Computed values

compound	space group	case	method	remark	result
BaPtGe3	I4mm	-	MACE-MPA-0 (machine-learned potential)	-	softest optical mode frequency at q = 0 (negative if unstable) 79.47 cm⁻¹
CaCl2-type platinum(IV) oxide	-	-1.5% [001] uniaxial strain	SG4	-	softest optical mode frequency at q = 0 (negative if unstable) 178.8 cm⁻¹
LaPtSn	P-6m2	-	r²SCAN	-	softest optical mode frequency at q = 0 (negative if unstable) 74.78 cm⁻¹
MgPtCuTl	F-43m	-	optPBE-vdW	-	softest optical mode frequency at q = 0 (negative if unstable) 66.68 cm⁻¹
RbAg2RhF6	R-3	-0.8% equibiaxial strain in (11-20)	PBEsol	-	softest optical mode frequency at q = 0 (negative if unstable) 57.43 cm⁻¹; ε_∞ (isotropic average) 3.197; isotropically averaged refractive index n(λ → ∞) 1.788
BaYSe2F	P4/mmm	-	r²SCAN	-	softest optical mode frequency at q = 0 (negative if unstable) 47.05 cm⁻¹; direction-averaged lattice contribution to the thermal conductivity at 300 K 2.021 W m-1 K-1; κ_ph(300 K) perpendicular to the c axis 1.853 W m-1 K-1; κ_L along the c axis at 300 K 2.357 W m-1 K-1; average lattice thermal conductivity of the isotopically pure crystal at 300 K 2.036 W m-1 K-1
Hg2Cd3SSe4	Imm2	-	Stillinger-Weber (force field)	-	softest optical mode frequency at q = 0 (negative if unstable) 48.87 cm⁻¹
PbCdSe2	Pmc21	-	PET-OMAD-S (machine-learned potential)	-	softest optical mode frequency at q = 0 (negative if unstable) 14.34 cm⁻¹
Ba2SrLa3Ca6	I4mm	+1.5% equibiaxial strain in (110)	r²SCAN	-	softest optical mode frequency at q = 0 (negative if unstable) 42.73 cm⁻¹
Ir4Mg3In5	P-43m	-	r²SCAN	-	softest optical mode frequency at q = 0 (negative if unstable) 71.66 cm⁻¹
Ag3BiS2Te2	C2	-	r²SCAN	-	softest optical mode frequency at q = 0 (negative if unstable) 24.21 cm⁻¹
NiFe5	P2/m	-	r²SCAN	-	softest optical mode frequency at q = 0 (negative if unstable) 63.59 cm⁻¹
Be3ZnSe4	P-43m	at 10 GPa	PBEsol	-	softest optical mode frequency at q = 0 (negative if unstable) 92.61 cm⁻¹
CaY2TiO6	R3	-	r²SCAN	-	softest optical mode frequency at q = 0 (negative if unstable) 153.4 cm⁻¹; ε_∞ (isotropic average) 4.206; isotropically averaged refractive index n(λ → ∞) 2.051; extraordinary minus ordinary refractive index -0.063
NaBaZr2O6	P4/mmm	-	HSE06	-	softest optical mode frequency at q = 0 (negative if unstable) -50.35 cm⁻¹
CoAu5	Cmmm	-	r²SCAN	not the ground state	softest optical mode frequency at q = 0 (negative if unstable) 45.51 cm⁻¹
HgGa4Sb4Te	R3m	-2% [11-20] uniaxial strain	PBEsol	-	softest optical mode frequency at q = 0 (negative if unstable) 20.19 cm⁻¹
CuNiO2	C2/m	-0.5% equibiaxial strain in (001)	PET-OMat-S (machine-learned potential)	-	softest optical mode frequency at q = 0 (negative if unstable) 138.9 cm⁻¹
SnZr2S3Se3	P3m1	-	HSE06+D3(BJ)	-	softest optical mode frequency at q = 0 (negative if unstable) 25.86 cm⁻¹
Cd3Zn4Se7	R3m	+1% biaxial strain in the (0001) plane	PBEsol	-	softest optical mode frequency at q = 0 (negative if unstable) 21.70 cm⁻¹
RhPt2Sn	P4/mmm	-	r²SCAN	-	softest optical mode frequency at q = 0 (negative if unstable) 97.01 cm⁻¹
Ga2NSb	Cm	-	PET-OMAD-S (machine-learned potential)	-	softest optical mode frequency at q = 0 (negative if unstable) 15.20 cm⁻¹
Na2GeTeO6	R-3	-	PBEsol	-	softest optical mode frequency at q = 0 (negative if unstable) 91.79 cm⁻¹
BiInSb2S6	R3m	-	HSE06+D3(BJ)	-	softest optical mode frequency at q = 0 (negative if unstable) 22.53 cm⁻¹